Calculated properties

We ran r2SCAN meta-GGA on Sr<sub>3</sub>ZrHfTiO<sub>9</sub> [Amm2, #38] (+1.5% biaxial strain in the (100) plane) and found that its V/N is 13.7 Å3/atom. When Ga<sub>5</sub>PSb<sub>4</sub> [P4/mmm, #123] (at 1.5 GPa) is calculated with DFT-LDA, the V/N is 20.0 Å3/atom. When La<sub>2</sub>TiFeO<sub>6</sub> [P4/mmm, #123] is calculated with DFT (PBE), the V/N is 12.1 Å3/atom. When V<sub>5</sub>Pd<sub>9</sub>As<sub>7</sub> [Amm2, #38] is calculated with DFT (PBE), the V/N is 15.7 Å3/atom.